DFT results

| formula | space group | method | energy of formation [eV/atom] | expt. |
|---|---|---|---|---|
| hexagonal CoPt | #194 | r2SCAN | -0.09 | CoPt (P4/mmm): formation enthalpy = -26.8 kJ/mol (ordered) |
| LiMg4AlV4O10 | P-1 | r2SCAN+U | -2.65 | - |
| HfAs2O7 | Cc | r2SCAN | -2.00 | - |
| rhombohedral Ca3LaAsTe2Se | #160 | r2SCAN+rVV10 | -1.96 | - |
| CsCu2NbSe2S2 | P-4 | r2SCAN+rVV10 | -0.91 | - |
| monoclinic Zn8Ta7O24(NSO3) | #6 | r2SCANh | -2.31 | - |
| tetragonal MgPt5Ag2 | #123 | r2SCAN | -0.29 | - |
| hexagonal Cu2Ta3HS6 | #193 | r2SCAN+rVV10 | -0.89 | - |